First-principles data

| Formula | Symmetry | Case | Functional | Remark | Defect formation energy [eV] |
|---|---|---|---|---|---|
| PbSiGe2 | #31 | neutral Pb vacancy (V_Pb), 32-atom cell, chemical potentials of the pure elements | r2SCAN+rVV10+SOC | doubtful: it includes the strain energy of another functional's geometry | 1.94 |
| cubic diamond (carbon) | - | neutral F interstitial (F_i), 54-atom cell, chemical potentials of the pure elements | DFT-r2SCAN | - | 12.81 |